First-principles data

Within r2SCAN, CoFe₇Hf₄ (No. 189) is found to have a compression modulus of 152 GPa.
Within r2SCAN, TiHf₂N₂ (No. 12) is found to have a modulus of rigidity (G) of 133 GPa and a Young's modulus of 331 GPa.
Within r2SCAN, Ca₃Sb (No. 139) is found to have a density of 2.85 g cm⁻³, a formation energy ΔEcp relative to the most competing phases of 58 meV per atom, a crystal binding energy relative to isolated atoms of 2.94 eV per atom and a density of states at the Fermi level of 0.23 per eV per atom.
AlNi₄PSe₄ (No. 186) was studied in r2SCAN+rVV10, where its atomic volume equals 17.3 A^3/atom.
CuAg₃F₆ (No. 14) was studied in r2SCAN, where its largest atomic magnetic moment equals 1.06 μ_B, its Js equals 0.00 T and its energy advantage of parallel spin alignment over the best alternative arrangement equals -11 meV per magnetic atom.
Within PBEsol+DMFT at 600 K with U = 3.3 eV, paramagnetic, cubic TcSrO₃ (u: 3.3, double counting: following, bands: pbesol, kelvin: 600) is found to have a DMFT spectral gap in the paramagnetic state of 0.4 eV, a DMFT long-time local moment along one axis in the paramagnetic state, maximum over sites of 2.34 μ_B and a largest DMFT instantaneous on-site magnetic moment (z component) of 2.64 μ_B.
Within r2SCAN+rVV10, BiSeO2 (Pc) is found to have an atomic volume of 18.1 A^3/atom.
SnFeSe₃ (No. 119) was studied in r2SCAN+rVV10, where its ΔEf equals -0.08 eV per atom.